First-principles data

We ran DFT-LDA on AgAlGe (space group F-43m) and found that its enthalpy of formation is 0.10 eV/atom.
When monoclinic Ga4S3Se3 (space group P2/m) is calculated with PBE+D3(BJ), the mean bond length between the Ga site and its 6 nearest neighbours is 2.569 Å.
When cubic FePb2AsO6 (space group Fm-3m) (under 5 GPa pressure) is calculated with PW91, the magnetic moment per atom is 0.50 μB per atom.
When cubic Hg6Mo (space group Fm-3m) is calculated with GGA-PBEsol, the density is 14.19 g/cm³, the avg. NN distance rNN is 2.995 Å, the unit-cell edge length a is 8.472 Å and the mean bond length between the Mo site and its 12 nearest neighbours is 2.995 Å.
When monoclinic SiO2 (space group C2/c) (biaxially strained by +0.8% in the (010) plane) is calculated with Tersoff (force field), the E_strain is 0.750 meV/atom and the avg. in-plane stress (+ = tension) is 0.947 GPa.
We ran GGA-PBE on tetragonal GeSi3O8 (space group P-4) (+2.4% biaxial (001) strain at constant perpendicular cell length) and found that its conduction-band effective mass is 1.07 mₑ.
We ran GGA-PBEsol on HgZn7Te8 (space group Pm) (+1.5% biaxial strain in the (010) plane) and found that its conduction-band effective mass is 0.06 mₑ.
In experiments on LaTe (Fm-3m), the band gap is 0 eV (NaCl type, a metal, no gap). We ran r2SCAN+rVV10 on B1 LaTe and found that its calculated band gap is 0.00 eV.
When hexagonal AgTi (space group P-6m2) (under 7.5 GPa pressure) is calculated with PW91, the electronic density of states near the Fermi level (within about 0.2 eV) is 1.185 states/eV per atom and the average electron speed at the Fermi level is 2.793 10⁵ m/s.
When rhombohedral TiZnO3 (space group R-3c) is calculated with SevenNet-0 (machine-learned potential), the bulk modulus K is 201 GPa.
When W4Se7S (space group Cm) (-3% biaxial strain in the (001) plane) is calculated with GGA-PBE, the reciprocal of the direction-averaged inverse hole effective mass is 0.731 mₑ.
We ran GGA-PBE on monoclinic Y2GeSiO7 (space group C2/m) (uniaxial strain ε = -3% along [100]) and found that its conduction-band effective mass is 0.50 mₑ.